* trigonal Mn<sub>2</sub>Co<sub>3</sub>Ir (P-3m1, trigonal): DFT-r2SCAN B<sub>0</sub> 203 GPa
* Ni3Al2O8 (C2/m): DFT-r2SCAN density ρ 5.00 g/cm^3, cohesion energy 5.16 eV atom⁻¹, DOS(E<sub>F</sub>) 0.13 per eV per atom
* CuBiSb2 (P-3): r2SCAN+rVV10 cell volume per atom 27.0 A^3/atom
* monoclinic FeNiAs<sub>2</sub> (P2<sub>1</sub>/m, monoclinic), double counting: fixed, bands: r2scan, kelvin: 600: r2SCAN+DMFT at 600 K with a fixed double counting magnetic-ion character at the poorer band edge in DMFT, set to 0 if gapless or if a wide band determines the gap 0.00 %
* monoclinic AgAlTi<sub>2</sub>O<sub>6</sub> (C2/m, monoclinic): DFT-r2SCAN total magnetic moment per atom 0.00 μ_B/atom
* MnFe5B3 (Fmmm): DFT-r2SCAN density ρ 7.29 g/cm^3, signed distance to the hull of all other phases (positive above) 25 meV/atom, cohesion energy 5.25 eV atom⁻¹, DOS(E<sub>F</sub>) 0.46 per eV per atom
* tetragonal Ti<sub>11</sub>SnN<sub>11</sub> (P4/mmm, tetragonal): DFT-r2SCAN cell volume per atom 10.5 A^3/atom
* monoclinic Co<sub>2</sub>Mn<sub>3</sub>SiO<sub>10</sub>(OH)<sub>2</sub>(30-1) surface (P2/m, monoclinic): r2SCAN+rVV10 E<sub>vac</sub> − E<sub>VBM</sub> 6.39 eV
* monoclinic Sr<sub>4</sub>GaTi<sub>2</sub>RuO<sub>12</sub> (C2/m, monoclinic): r2SCAN+U E<sub>f</sub> -2.93 eV atom⁻¹
* CuAu-type NiPt(101) surface: DFT-r2SCAN E<sub>vac</sub> − E<sub>F</sub> 4.99 eV
* PdIn (Pm-3m): derived from LDA and from the RPA on formation and cohesion (on r2SCAN's orbitals) shift in formation energy E<sub>f</sub> on going from DFT to RPA -0.05 eV atom⁻¹
* Ca2CrOsO6 (P21/c): r2SCAN+U density ρ 6.23 g/cm^3, signed distance to the hull of all other phases (positive above) -29 meV/atom